Q: What does HSE06 give for H_i–B_Mg in MgO (charge +1, spin 1/2, about Cs symmetry, nucleus: Mg with 6 O at 2.03 to 2.12 Å and 1 B at 2.52 Å, 2.52 Å from the atom with the most spin, mean of 2 alike) (remark: this charge is never the stable one; the isotropic part lacks core polarization)?
A: The ²⁵Mg isotropic hyperfine coupling constant is -1.72 MHz and the ²⁵Mg axial hyperfine parameter b (A∥ = a + 2b) is -0.14 MHz.